{"compound": "O at an interstitial site in low-density amorphous InGaZnO4, ρ = 5.24 g cm⁻³", "system": "at a site where it rests at charge 0 as a peroxide ion, with O bonded to Zn at 1.96 Å, Zn at 2.10 Å, In at 2.23 Å, and O bonded to Zn at 2.01 Å, In at 2.32 Å", "method": "HISS", "remark": "a learned potential made the glass; not checked against measurements, and a related check on crystals missed; a single hole may be bound too weakly; one site in one model", "(0/-1) acceptor level below the conduction band [eV]": 1.03, "(-1/-2) double acceptor level below the conduction band [eV]": 1.56, "(0/-1) acceptor level above the valence band [eV]": 2.51, "(-1/-2) double acceptor level above the valence band [eV]": 1.97}